Compound & Symmetry & System & experiment & Functional & Remark & Result \\
\hline
orthorhombic silicon(IV) selenide & - & 0.5 GPa & SiSe2 (phase not stated) at ambient pressure: band gap = 2.4 eV & r2SCAN+D3(BJ) & doubtful: two programs disagree under rev-vdW-DF2 & calculated energy gap 1.94 eV \\
La₂Mn₂O₃Se₂ & I4/mmm, no. 139 & - & - & hybrid DFT (HSE06) & - & total magnetic moment per atom 0.00 Bohr magnetons per atom \\